Calculated properties

According to r²SCAN+rVV10, polar orthorhombic (Pca21) ZrO2 with Lu on 18.8% of the cation sites and compensating vacancies on 4.69% of the O sites (fully relaxed (zero stress), one Zr26Lu6O61 SQS realization, single ferroelectric domain, Voigt axes 1 ∥ long lattice vector and 3 ∥ P counted from fluorite) (remark: the polar phase is strongly distorted) has a clamped-ion elastic stiffness constant c33 of 424 GPa.
At the r²SCAN+rVV10 level, wurtzite GaN with Li on 8.33% of the cation sites and P on 8.33% of the cation sites (stress-free, one quasi-random Ga40Li4P4N48 cell, single domain) shows a clamped-ion elastic stiffness constant c33 of 451 GPa.
According to r²SCAN+rVV10, polar orthorhombic (Pca21) ZrO2 with Gd on 18.8% of the cation sites and compensating vacancies on 4.69% of the O sites (fully relaxed (zero stress), one Zr26Gd6O61 SQS realization, single ferroelectric domain, Voigt axes 1 ∥ long lattice vector and 3 ∥ P counted from fluorite) (remark: the polar phase is strongly distorted; a more distorted form of the stress-free polar phase is lower; linear only in small strains) has a clamped-ion elastic stiffness constant c33 of 412 GPa.
According to r²SCAN+rVV10, lanthanum-doped wurtzite GaN (33.3% of cation sites) ((0001) film, biaxial strain ε = +2%, one Ga32La16N48 quasirandom cell, no domain walls) has a clamped-ion elastic stiffness constant c33 of 298 GPa.